Calculations on interstitial Cs in amorphous Si3N4 (Fermi level at mid-gap) with DD-PBE0 on r2SCAN geometries (remark: not checked against measurements; a learned potential made the glass; the guest binds to a flaw of the glass in some cells) yield a most stable charge state of 1 e.

Calculations on an extra Li atom in amorphous Si2N2O (Fermi level at mid-gap) with HSE06 on r2SCAN geometries (remark: not checked against measurements; a learned potential made the glass; the guest binds to a flaw of the glass in some cells) yield a most stable charge state of 1 e.